r²SCAN gives the thallium barium tantalum oxide TlBa2TaO6 (space group I4/m) an average Tl Bader charge of 1.66 e, an average Ba Bader charge of 1.60 e, an average Ta Bader charge of 2.98 e and an average O Bader charge of -1.31 e.

r²SCAN+U+rVV10 predicts that Cu(OH)F (space group P21/c) has a maximum spin moment within an atomic sphere of 0.76 μ_B and a ΔE (lowest non-altermagnetic order minus lowest altermagnetic order) of -1.5 meV per magnetic atom.

r²SCAN gives the strontium palladium americium oxide Sr2PdAmO6 (space group P21/c) a Pd 4d orbital occupancy per atom of 7.9, an occupied Pd 4d band centre relative to E_F of -4.52 eV, an Am 6d orbital occupancy per atom of 1.5, an occupied Am 6d band centre relative to E_F of -4.13 eV, an Am 5f orbital occupancy per atom of 5.9 and an occupied Am 5f band centre relative to E_F of -1.80 eV.

r²SCAN predicts that LaSc2Zr (space group P4/mmm) has a principal component of the electric field gradient at the lanthanum site of -14.1 ×10²¹ V/m², an EFG asymmetry (La) of 0.00, a magnitude of the La quadrupole coupling constant of 70.2 MHz, a highest nuclear quadrupole resonance frequency of lanthanum of 15.0 MHz, a principal component of the electric field gradient at the scandium site of -0.44 ×10²¹ V/m² and an EFG asymmetry (Sc) of 0.00.

r²SCAN+rVV10 gives Hg3Sb2Br2 (space group P-1) a formation energy per atom of -0.24 eV atom⁻¹.

r²SCAN gives Pd2AsSe3 (space group C2/m) a R(450 nm) of 63 %, a R(550 nm) of 65 %, a R(633 nm) of 65 % and a R(650 nm) of 65 %.

r²SCAN gives Ti2V4Si3C3 (space group C2/c) an unscreened Drude plasma frequency ħω_p of 3.27 eV, a lowest bare plasma energy over all polarisations of 1.84 eV, an energy of the lowest plasmon mode of 21.11 eV, an α_s (opaque sample) of 46 %, a luminous transmittance of a 10 nm thick film of 26 % and a spectral width of the indefinite-permittivity range of 0.00 eV.

r²SCAN gives Hf2TiNiCu2Al3 (space group Amm2) a colour parameter L* of 78, a redness (a*) of 0.00, a CIELAB b* of 3 and a CIELAB chroma C* of 3.